{"formula": "Hg8S3SeTe4", "sg": "P3m1", "xc": "PET-OMat-S (machine-learned potential)", "Hill shear modulus [GPa]": 11.85, "polycrystalline Young's modulus (Hill) [GPa]": 32.27, "single-crystal elastic constant C11 [GPa]": 55.51, "single-crystal elastic constant C12 [GPa]": 32.23, "single-crystal elastic constant C13 [GPa]": 27.06, "single-crystal elastic constant C33 [GPa]": 66.15}
{"formula": "CsInS2", "sg": "R-3m", "xc": "PBEsol", "Hill shear modulus [GPa]": 22.00, "polycrystalline Young's modulus (Hill) [GPa]": 57.05, "single-crystal elastic constant C11 [GPa]": 72.94, "single-crystal elastic constant C12 [GPa]": 35.34, "single-crystal elastic constant C13 [GPa]": 28.48}
{"formula": "V6CuAu", "sg": "Pm-3", "xc": "MACE-MPA-0 (machine-learned potential)", "Hill shear modulus [GPa]": 43.36, "polycrystalline Young's modulus (Hill) [GPa]": 117.3, "single-crystal elastic constant C11 [GPa]": 191.4, "single-crystal elastic constant C12 [GPa]": 103.6, "single-crystal elastic constant C44 [GPa]": 43.00, "Poisson's ratio from the Hill-averaged bulk and shear moduli": 0.353}
{"formula": "HfTa3C4", "sg": "Cmmm", "xc": "PET-OMat-S (machine-learned potential)", "Hill shear modulus [GPa]": 187.2, "polycrystalline Young's modulus (Hill) [GPa]": 462.5, "Poisson's ratio from the Hill-averaged bulk and shear moduli": 0.235, "longitudinal acoustic velocity (polycrystalline average) [km s⁻¹]": 6.241, "polycrystalline shear wave velocity [km s⁻¹]": 3.673, "Debye temperature ΘD from the average sound velocity [K]": 536.8}
{"formula": "BeAl2SiN4", "sg": "I-42m", "xc": "PBEsol", "Hill shear modulus [GPa]": 136.5, "polycrystalline Young's modulus (Hill) [GPa]": 336.6, "single-crystal elastic constant C11 [GPa]": 311.0, "single-crystal elastic constant C12 [GPa]": 153.3, "single-crystal elastic constant C13 [GPa]": 157.2}
{"formula": "In5As4Sb", "sg": "I-4m2", "xc": "PET-OMat-S (machine-learned potential)", "Hill shear modulus [GPa]": 23.07, "polycrystalline Young's modulus (Hill) [GPa]": 59.20, "single-crystal elastic constant C11 [GPa]": 80.33, "single-crystal elastic constant C12 [GPa]": 20.56, "single-crystal elastic constant C13 [GPa]": 35.60, "single-crystal elastic constant C33 [GPa]": 64.88}
{"formula": "Mg2SnGeAs4", "sg": "I-4", "xc": "PET-MAD-S 1.6 (machine-learned potential)", "Hill shear modulus [GPa]": 25.11, "polycrystalline Young's modulus (Hill) [GPa]": 65.21, "single-crystal elastic constant C11 [GPa]": 78.03, "single-crystal elastic constant C12 [GPa]": 42.53, "single-crystal elastic constant C13 [GPa]": 43.96, "single-crystal elastic constant C33 [GPa]": 69.07}
{"formula": "Ca2Zn3Se3TeS", "sg": "Cm", "xc": "PET-OMat-S (machine-learned potential)", "Hill shear modulus [GPa]": 12.92, "polycrystalline Young's modulus (Hill) [GPa]": 34.71, "Poisson's ratio from the Hill-averaged bulk and shear moduli": 0.344, "longitudinal acoustic velocity (polycrystalline average) [km s⁻¹]": 3.577, "polycrystalline shear wave velocity [km s⁻¹]": 1.746, "Debye temperature ΘD from the average sound velocity [K]": 196.2}